Simulation summary

| Compound | Space group | Method | Average electron effective mass [mₑ] |
|---|---|---|---|
| CdGeAl2O5 | P3m1 | TASK | 1.69 |